Calculated properties

a 4-atom Ir cluster on α-cristobalite SiO2(101) with 4.9 Cl per nm², lowest flat-lying form; r²SCAN+rVV10 (remark: the flat form may be barely stable, or a saddle); shortest Ir-Ir distance in the cluster: 2.25 Å; shortest distance to a surface Cl atom: 2.48 Å; cluster net charge from Bader analysis: -0.08 e; Σm_Hirshfeld over the cluster atoms (spin only): 2.1 Bohr magnetons; adhesion energy relative to the free cluster frozen in its supported geometry (positive = bound): 1.54 eV